Computed values

Within PBEsol, Fe incorporated on the Cr sublattice in CrWN2 (Cm) (1/8 substitution) is found to have a substitutional energy of 0.77 eV.
Within r2SCAN, Ta3VIr2Co4 (Amm2) is found to have a density ρ of 15.00 g cm⁻³, a mean nearest-neighbour distance of 2.424 Å, a lattice constant a of 2.965 Å, a unit-cell parameter b of 9.614 Å, a c of 9.429 Å and an average distance from Ta to its 6 nearest neighbors of 2.527 Å.
Within PBEsol, S incorporated on the O sublattice (1-fold site) in RbInMo2O8 (P-3m1) (1/24 substitution) is found to have a substitutional energy of 2.16 eV.
Within r2SCAN, Al substituting for Ga (8-fold site) in MgNi4Ga3 (R-3m) (1 in 12) is found to have a substitutional energy of -0.57 eV.